Computed values

[r²SCAN+rVV10] CsRbSSe in #156: heat of formation = -1.1 eV/atom
[r2SCAN meta-GGA] Ca3Mg7Cu2 in R-3m: unscreened Drude plasma frequency ħω_p = 4.86 eV, lowest principal unscreened plasma frequency = 4.40 eV, lowest plasmon frequency = 10.14 eV, −ε_1/ε_2 at 633 nm = 2.3, solar absorptance α_s (opaque) = 19 %, daylight transmittance of a 10 nm film = 45 %